{"formula": "C5Nb2Ta3", "sg": "R-3m", "case": "Hf_Nb center, 16.7% Hf doping", "xc": "DFT (PBEsol)", "density of electronic states g(E) within roughly 0.4 eV on either side of the Fermi level [states/eV per atom]": 0.329}
{"formula": "NbTa5", "sg": "P2/m", "xc": "DFT (PBE)", "density of electronic states g(E) within roughly 0.4 eV on either side of the Fermi level [states/eV per atom]": 1.294}
{"formula": "GeHf2", "sg": "I4/mcm", "xc": "DFT (PBEsol)", "density of electronic states g(E) within roughly 0.4 eV on either side of the Fermi level [states/eV per atom]": 0.406}
{"formula": "AsSiTa", "sg": "P4/nmm", "case": "neutral O_i center, simulation box of 24 atoms", "xc": "DFT (PBEsol)", "density of electronic states g(E) within roughly 0.4 eV on either side of the Fermi level [states/eV per atom]": 0.258}
{"formula": "TaWSe4", "sg": "P-3m1", "case": "neutral Ta vacancy, 36-atom cell", "xc": "rev-vdW-DF2", "density of electronic states g(E) within roughly 0.4 eV on either side of the Fermi level [states/eV per atom]": 0.361}
{"formula": "CSi6Sn", "sg": "R3m", "xc": "LAK", "density of electronic states g(E) within roughly 0.4 eV on either side of the Fermi level [states/eV per atom]": 0.053}
{"formula": "S4SeTa2", "sg": "C2/m", "xc": "PBE+D3(BJ)", "density of electronic states g(E) within roughly 0.4 eV on either side of the Fermi level [states/eV per atom]": 0.330, "ΔH_mix relative to Ta2S5 (C2/m) and Ta2Se5 (C2/m) [meV/atom]": -0.267}
{"formula": "CGeSi", "sg": "P3m1", "case": "neutral Va_Si center (3-fold site), simulation box of 24 atoms", "xc": "r2SCAN meta-GGA", "density of electronic states g(E) within roughly 0.4 eV on either side of the Fermi level [states/eV per atom]": 0.133}
{"formula": "V6AlSb", "sg": "Pm-3", "case": "neutral V-on-Sb antisite, 32-atom cell", "xc": "DFT (PBE)", "density of electronic states g(E) within roughly 0.4 eV on either side of the Fermi level [states/eV per atom]": 1.269}
{"formula": "A15 Nb3Si", "case": "neutral Va_Nb center, simulation box of 32 atoms", "xc": "DFT (PBE)", "remark": "doubtful", "density of electronic states g(E) within roughly 0.4 eV on either side of the Fermi level [states/eV per atom]": 0.929}
{"formula": "NbSSe3W", "sg": "Pmm2", "xc": "rVV10", "density of electronic states g(E) within roughly 0.4 eV on either side of the Fermi level [states/eV per atom]": 0.441}
{"formula": "B2 ZnAu", "sg": "Pm-3m", "case": "neutral Au vacancy, 32-atom cell", "xc": "DFT (PBEsol)", "density of electronic states g(E) within roughly 0.4 eV on either side of the Fermi level [states/eV per atom]": 0.245}